Relaxed structures from a DFT study of Mo on Ta's site in Ta2O5 (C2/c)

They can include metastable forms and reference structures, such as a clean host or a free molecule. Learned potentials proposed many of the starting structures, and made any amorphous part.

A periodic cell (MoO50Ta19, charge -5), relaxed in r2SCAN with forces of up to 0.25 eV/Å left:
70
Lattice="6.4114 -7.3006 0.0282 -7.7548 -2.4335 5.341 -5.068 -7.3006 -5.3974" pbc="T T T"
Ta -0.636 -13.448 -4.169
O -5.353 -6.77 -3.992
Ta -3.642 -11.021 -3.906
Mo -3.431 -6.082 -3.712
O -1.769 -14.948 -3.408
O -1.826 -10.073 -3.437
O -4.376 -9.52 -2.837
O 2.178 -11.879 -2.728
O -0.752 -12.413 -2.593
O -7.179 -9.993 -2.623
O -0.78 -7.589 -2.616
O -3.29 -11.824 -2.004
O 3.162 -9.345 -1.922
O -3.368 -7.076 -1.849
Ta -1.643 -6.062 -1.697
Ta -1.454 -10.937 -1.538
Ta -7.866 -8.487 -1.511
O -6.082 -12.644 -1.369
O 0.291 -10.161 -1.391
O -6.103 -7.776 -1.363
O 0.282 -5.371 -1.396
Ta -4.338 -13.459 -1.159
Ta 2.069 -10.885 -1.2
Ta -4.375 -8.586 -1.233
Ta 1.999 -6.015 -1.208
O -8.84 -11.844 -0.757
O -2.392 -14.215 -0.734
O -2.493 -9.412 -0.708
O 3.97 -6.924 -0.666
O -2.487 -4.491 -0.719
O -4.911 -14.818 -0.069
O -5.025 -10.03 -0.099
O 1.431 -7.564 -0.123
O -5.001 -5.081 -0.116
O 1.425 -2.7 -0.089
O -1.47 -7.039 0.046
O -7.828 -14.326 0.09
O -1.39 -11.85 0.085
O -7.803 -9.482 0.058
O -1.425 -2.139 0.104
O -10.273 -10.104 0.644
O -3.915 -12.465 0.698
O -4 -7.655 0.704
O 2.428 -5.214 0.68
O -3.958 -2.747 0.707
Ta -8.495 -10.982 1.147
Ta -2.073 -8.444 1.126
Ta -8.44 -5.993 1.194
Ta -2.099 -3.645 1.165
O -6.71 -11.718 1.326
O -0.332 -9.246 1.323
O -6.701 -6.797 1.311
O -0.359 -4.41 1.307
Ta -4.954 -10.973 1.503
Ta 1.429 -8.505 1.483
Ta -4.957 -6.064 1.456
O -9.419 -7.516 1.811
O -3.125 -10.05 1.981
O -3.108 -5.202 1.974
O -5.662 -9.473 2.57
O 0.754 -7.041 2.568
O -5.616 -4.587 2.584
O -2.099 -7.555 2.782
O -8.442 -5.059 2.8
O -4.635 -6.95 3.374
O -4.616 -2.076 3.373
Ta -2.768 -10.858 3.89
Ta -2.764 -6.083 3.89
O -0.987 -10.151 4.059
Ta -5.667 -3.617 4.207

A periodic cell (MoO50Ta19, charge -5), relaxed in HSE06 with forces of up to 0.13 eV/Å left:
70
Lattice="6.4114 -7.3006 0.0282 -7.7548 -2.4335 5.341 -5.068 -7.3006 -5.3974" pbc="T T T"
Ta -0.628 -13.451 -4.169
O -5.373 -6.758 -3.972
Ta -3.643 -11.024 -3.905
Mo -3.394 -6.075 -3.67
O -1.769 -14.943 -3.398
O -1.828 -10.071 -3.425
O -4.362 -9.532 -2.813
O 2.174 -11.86 -2.707
O -0.768 -12.403 -2.608
O -7.191 -9.984 -2.648
O -0.778 -7.602 -2.63
O -3.285 -11.825 -2.021
O 3.163 -9.343 -1.93
O -3.389 -7.097 -1.855
Ta -1.684 -6.074 -1.742
Ta -1.46 -10.949 -1.544
Ta -7.873 -8.496 -1.514
O -6.084 -12.676 -1.369
O 0.281 -10.186 -1.383
O -6.108 -7.818 -1.356
O 0.289 -5.398 -1.413
Ta 2.065 -10.883 -1.198
Ta -4.375 -8.599 -1.224
Ta 1.986 -6.013 -1.207
Ta -4.337 -13.474 -1.145
O -8.83 -11.86 -0.75
O -2.384 -14.218 -0.727
O -2.497 -9.43 -0.694
O 3.986 -6.933 -0.65
O -2.498 -4.49 -0.706
O -4.881 -14.804 -0.067
O -5.014 -10.032 -0.08
O 1.449 -7.556 -0.103
O -4.985 -5.066 -0.096
O 1.441 -2.696 -0.069
O -7.817 -9.495 0.035
O -1.502 -7.053 0.029
O -7.843 -14.339 0.074
O -1.401 -11.847 0.069
O -1.442 -2.145 0.081
O -10.254 -10.107 0.614
O -3.911 -12.453 0.687
O -4.006 -7.648 0.697
O 2.408 -5.201 0.662
O -3.966 -2.736 0.705
Ta -8.502 -10.981 1.144
Ta -2.076 -8.425 1.11
Ta -8.432 -5.985 1.191
Ta -2.107 -3.637 1.154
O -6.706 -11.683 1.327
O -0.331 -9.212 1.324
O -6.694 -6.759 1.308
O -0.363 -4.371 1.302
Ta -4.948 -10.967 1.51
Ta 1.433 -8.496 1.488
Ta -4.946 -6.051 1.463
O -9.394 -7.492 1.822
O -3.126 -10.044 1.991
O -3.103 -5.194 1.984
O -5.642 -9.481 2.588
O 0.769 -7.052 2.588
O -5.597 -4.595 2.603
O -2.111 -7.543 2.762
O -8.451 -5.043 2.775
O -4.635 -6.96 3.365
O -4.614 -2.082 3.363
Ta -2.772 -10.856 3.883
Ta -2.767 -6.094 3.889
O -0.986 -10.188 4.067
Ta -5.66 -3.627 4.216

A periodic cell (MoO50Ta19, charge -5), relaxed in DD-RSH-CAM:
70
Lattice="6.4114 -7.3006 0.0282 -7.7548 -2.4335 5.341 -5.068 -7.3006 -5.3974" pbc="T T T"
Ta -0.628 -13.448 -4.172
O -5.384 -6.751 -3.965
Ta -3.638 -11.013 -3.9
Mo -3.392 -6.066 -3.668
O -1.771 -14.934 -3.39
O -1.824 -10.059 -3.414
O -4.347 -9.536 -2.79
O 2.178 -11.865 -2.696
O -7.204 -9.974 -2.665
O -0.782 -12.392 -2.625
O -0.786 -7.593 -2.638
O -3.281 -11.827 -2.032
O 3.163 -9.355 -1.937
O -3.389 -7.101 -1.871
Ta -1.691 -6.081 -1.744
Ta -1.464 -10.952 -1.551
Ta -7.879 -8.504 -1.52
O -6.086 -12.71 -1.368
O 0.283 -10.216 -1.379
O -6.109 -7.852 -1.353
O 0.293 -5.419 -1.419
Ta 2.068 -10.891 -1.196
Ta -4.371 -8.599 -1.214
Ta 1.986 -6.015 -1.203
Ta -4.334 -13.478 -1.139
O -2.384 -14.23 -0.718
O -8.828 -11.872 -0.74
O -2.497 -9.434 -0.687
O -2.501 -4.501 -0.695
O 3.997 -6.947 -0.638
O -4.871 -14.801 -0.063
O -5 -10.022 -0.064
O 1.464 -7.543 -0.086
O -4.973 -5.056 -0.08
O 1.454 -2.683 -0.054
O -7.826 -9.506 0.019
O -1.514 -7.06 0.018
O -7.856 -14.353 0.058
O -1.415 -11.857 0.051
O -1.455 -2.16 0.062
O -10.246 -10.102 0.601
O 2.396 -5.186 0.649
O -3.915 -12.447 0.678
O -4.004 -7.638 0.688
O -3.966 -2.725 0.698
Ta -8.507 -10.974 1.141
Ta -2.078 -8.421 1.105
Ta -2.112 -3.631 1.146
Ta -8.439 -5.984 1.18
O -6.709 -11.649 1.327
O -0.328 -9.178 1.325
O -6.694 -6.721 1.308
O -0.36 -4.334 1.305
Ta -4.946 -10.963 1.516
Ta 1.44 -8.492 1.494
Ta -4.938 -6.043 1.469
O -9.389 -7.488 1.838
O -3.13 -10.039 1.998
O -3.104 -5.187 1.992
O -5.626 -9.49 2.606
O 0.784 -7.057 2.605
O -5.583 -4.604 2.618
O -2.125 -7.536 2.747
O -8.466 -5.034 2.749
O -4.635 -6.967 3.356
O -4.614 -2.089 3.355
Ta -2.779 -10.862 3.878
Ta -2.773 -6.101 3.885
O -0.988 -10.228 4.067
Ta -5.656 -3.631 4.223

A periodic cell (MoO50Ta19, charge -5), relaxed in DD-RSH-CAM with forces of up to 0.16 eV/Å left:
70
Lattice="6.4114 -7.3006 0.0282 -7.7548 -2.4335 5.341 -5.068 -7.3006 -5.3974" pbc="T T T"
Ta -0.646 -13.443 -4.167
O -5.404 -6.77 -3.998
Ta -3.632 -11.01 -3.919
Mo -3.436 -6.089 -3.713
O -1.78 -14.917 -3.371
O -1.78 -10.073 -3.402
O -4.31 -9.511 -2.816
O 2.129 -11.846 -2.71
O -0.831 -7.58 -2.659
O -0.776 -12.401 -2.613
O -7.209 -9.963 -2.648
O -3.263 -11.822 -2.036
O 3.144 -9.379 -1.966
O -3.369 -7.066 -1.823
Ta -1.642 -6.057 -1.668
Ta -1.465 -10.96 -1.527
Ta -7.875 -8.518 -1.506
O -6.08 -12.689 -1.369
O 0.287 -10.219 -1.362
O -6.112 -7.839 -1.376
O 0.311 -5.417 -1.403
Ta 2.079 -10.895 -1.209
Ta -4.36 -8.567 -1.245
Ta 2.007 -6.012 -1.202
Ta -4.336 -13.474 -1.143
O -2.395 -14.234 -0.707
O -8.824 -11.873 -0.749
O -2.483 -9.428 -0.686
O -2.535 -4.474 -0.674
O 3.992 -6.949 -0.627
O -4.901 -14.829 -0.117
O -4.987 -10.002 -0.088
O 1.465 -7.538 -0.092
O -4.978 -5.074 -0.089
O 1.457 -2.704 -0.092
O -7.816 -9.502 0.041
O -7.863 -14.344 0.061
O -1.404 -11.865 0.066
O -1.498 -7.049 0.068
O -1.461 -2.155 0.079
O -10.258 -10.145 0.58
O -3.91 -12.456 0.661
O -4.002 -7.645 0.697
O 2.416 -5.192 0.654
O -3.99 -2.718 0.695
Ta -2.081 -8.426 1.123
Ta -8.503 -10.981 1.157
Ta -8.453 -6.008 1.188
Ta -2.106 -3.622 1.155
O -6.692 -11.641 1.337
O -0.325 -9.175 1.341
O -6.703 -6.73 1.322
O -0.34 -4.317 1.3
Ta -4.941 -10.933 1.492
Ta 1.434 -8.486 1.488
Ta -4.933 -6.052 1.459
O -9.389 -7.508 1.855
O -3.131 -10.045 1.998
O -3.124 -5.207 2
O -5.625 -9.484 2.596
O 0.789 -7.023 2.59
O -5.594 -4.612 2.601
O -8.489 -5.052 2.749
O -2.12 -7.556 2.773
O -4.629 -6.967 3.348
O -4.619 -2.073 3.337
Ta -2.782 -10.869 3.887
Ta -2.761 -6.094 3.884
O -0.992 -10.267 4.069
Ta -5.648 -3.641 4.202
